Hf7ZrO16 (space group P-1), (001) surface, ending in 2 O over 2 Hf, 2 O, 2 O, 2 Hf, 2 O, 2 O and 2 Hf, from the bulk band edges / r2SCAN / valence band maximum below the vacuum level 6.92 eV